Calculated properties

Formula  Space group  System  Theory  Remark  Result  experiment
Ca8In2Bi  Immm  -  r2SCAN meta-GGA  -  principal EFG component V$_{zz}$ at the In site -7.26 ×10²¹ V/m²; quadrupole asymmetry parameter for indium 0.16; magnitude of C$_{Q}$(In) 136 MHz; highest In NQR frequency 22.5 MHz; principal EFG component V$_{zz}$ at the Bi site -27.3 ×10²¹ V/m²; quadrupole asymmetry parameter for bismuth 0.96  -
Zr$_{4}$IrCu  P4/mmm, tetragonal  recoil-free γ-ray resonance absorption by iridium-193  r2SCAN meta-GGA  -  quadrupolar splitting for Ir -1.56 mm/s; principal EFG component V$_{zz}$ at the Ir site -10.1 ×10²¹ V/m²; quadrupole asymmetry parameter for iridium 0.00  -
cubic antiperovskite Ca3GeO  Pm-3m  interstitial Ge  HSE06 hybrid DFT  further charges may be stable  trap level E$_{t}$ − E$_{v}$ (2−/−) 0.10 eV; trap depth E$_{c}$ − E$_{t}$ (2−/−) 0.39 eV  -
FeCo$_{2}$B  Pnma, orthorhombic  -  r2SCAN + SOC  -  orbital magnetic moment of iron with spins along c 0.057 μ_B; orbital magnetic moment of boron with spins along c -0.002 μ_B; m$_{orb}$(Fe) for M ∥ b 0.052 μ_B; m$_{orb}$(B) for M ∥ b -0.002 μ_B  -
MgSeO$_{4}$  Pnma, orthorhombic  oxygen vacancy, Wyckoff position 4c at (0.12, 0.25, 0.79)  r2SCAN with HSE06 band edges  further charges may be stable  trap level E$_{t}$ − E$_{v}$ (+/2+) 0.76 eV; trap depth E$_{c}$ − E$_{t}$ (+/2+) 4.87 eV; trap level E$_{t}$ − E$_{v}$ (0/+) 1.58 eV; trap depth E$_{c}$ − E$_{t}$ (0/+) 4.04 eV  -
Nb$_{2}$AuAl  I4/mmm, tetragonal  -  r2SCAN meta-GGA  -  lowest plasmon energy 17.30 eV; width of the energy range where the principal components of Re ε differ in sign 0.00 eV  -
D024 ZrPt$_{3}$  P6$_{3}$/mmc, hexagonal  positive charge carriers (holes)  r2SCAN + SOC  The undoped crystal's own electrons and holes change the coefficient by 10 μV/K or more up to 10²⁰ per cm³ at 300 K, up to 10²¹ at 600 K and up to 10²¹ at 900 K, and the second set's often at heavier doping and lower temperature too. Those values, of which some even have their sign reversed, hang on the overlap, and on giving electrons and holes the same relaxation time  thermopower at 900 K for a doping level of 1e+18 cm⁻³ 2 μV/K; thermopower at 900 K for a doping level of 1e+19 cm⁻³ 2 μV/K  -
AuCd-type MoIr  -  -  r2SCAN meta-GGA  -  magnitude of C$_{Q}$(Ir) 114 MHz; highest Ir NQR frequency 57.4 MHz  -
Na$_{2}$SrP$_{4}$O$_{12}$  P4/nbm, tetragonal  at 300 kelvin  r2SCAN meta-GGA  -  lattice thermal conductivity 1.9 W/(m K); lattice thermal conductivity without isotope scattering 1.9 W/(m K); lattice thermal conductivity κ$_{L}$ for 100 nm grains 1.6 W/(m K); heat-capacity-weighted relative anharmonic linewidth (% of phonon frequency) 3.8  -
Tl(0001) bonded to Sr-terminated SrHfO$_{3}$(010) (orthorhombic perovskite structure)  -  -  r2SCAN+rVV10  -  interfacial distance 2.95 Å  -
Sr$_{2}$HgOsO$_{6}$  R3, rhombohedral  -  r2SCAN meta-GGA  -  principal EFG component V$_{zz}$ at the Hg site 60.1 ×10²¹ V/m²; quadrupole asymmetry parameter for mercury 0.12; magnitude of C$_{Q}$(Hg) 562 MHz; highest Hg NQR frequency 282 MHz; principal EFG component V$_{zz}$ at the Os site -21.0 ×10²¹ V/m²; quadrupole asymmetry parameter for osmium 0.91  -
Ag(111) bonded to SiO$_{2}$(111) (α-cristobalite structure)  -  -  r2SCAN+rVV10  this method failed a lab check: a work of adhesion's change between two substrates  interface separation energy 0.27 J/m^2; min(W$_{sep}$, 2γ_metal) 0.27 J/m^2; contact angle (CA) 141 °  Ag on SiO2: work of adhesion 0.174 J/m² (1373 K, liquid metal, in He-5%H2, sessile drop)
TaS$_{5}$  P2$_{1}$/m, monoclinic  -  HSE06 + SOC  -  thermopower S at 600 K (undoped, direction of third-highest electrical conductivity) 1 μV/K  -
Na$_{2}$CaHgSb$_{2}$  Pmc2$_{1}$, orthorhombic  -  r2SCAN+rVV10  -  magnitude of C$_{Q}$(Hg) 125 MHz; highest Hg NQR frequency 67.9 MHz  -
MgHgTe2  I-42d  Gd on Hg's site, in the growth that favours it most  r2SCAN+rVV10 with HSE06 band edges  further charges may be stable  formation energy (E$_{F}$ = E$_{g}$/2) 1.12 eV  -
CaBi2  Cmcm  -  r2SCAN+rVV10  -  lowest plasmon energy 12.81 eV  -